According to LAK on r²SCAN geometries, an O atom (bonded to 3 In and 1 Ga at 1.82 to 2.41 Å) in a-In-Ga-O (cation ratio In:Ga = 1:1) (sample 3, generated by quenching, no defect introduced) (remark: such values missed their lab check; a learned potential made the glass; the sign means little, as η is near 1) has a ¹⁷O quadrupolar coupling constant C_Q of -2.34 MHz. At the LAK on r²SCAN geometries level, an O atom (bonded to 1 In and 3 Zn; 2.87 Å from the defect) at interstitial H (charge -1; as a hydroxyl; nearest metals Zn at 2.7 Å, Ga at 2.7 Å, Zn at 2.7 Å, In at 2.8 Å and In at 3.0 Å) in amorphous mixed oxide of indium, gallium and zinc in the atomic proportions 4:2:3 (remark: such values missed their lab check; a learned potential made the glass; metals trap two of the electrons, and in HSE06 such forms are almost never as stable as charge +1; includes a lasting rearrangement of the glass) shows a ¹⁷O quadrupolar coupling constant C_Q of 2.08 MHz. At the HSE06 on r²SCAN geometries level, an O atom (bonded to 1 In, 1 Ga and 2 Zn at 1.88 to 2.29 Å) in amorphous InGaZnO4 (cooled at 3 K/ps) (defect-free, quenched sample 5) (remark: such values missed their lab check; a learned potential made the glass) shows a ¹⁷O quadrupolar coupling constant C_Q of -2.39 MHz. According to r2SCAN, an O atom (bonded to 1 Ga and 2 Zn; to 1 In, 1 Ga and 2 Zn without the defect; 3.04 Å from the defect) at an O vacancy holding two H (charge +2; as one H on metal and a hydroxyl; the missing O was bonded to 3 In and 1 Zn; nearest metals Zn at 1.9 Å, In at 2.0 Å, In at 2.3 Å, In at 2.9 Å and Zn at 3.7 Å) in amorphous In-Ga-Zn oxide (In:Ga:Zn = 1:1:2) (remark: such values missed their lab check; a learned potential made the glass) has a ¹⁷O quadrupolar coupling constant C_Q of 2.90 MHz and an electric-field-gradient (EFG) asymmetry η of 0.73.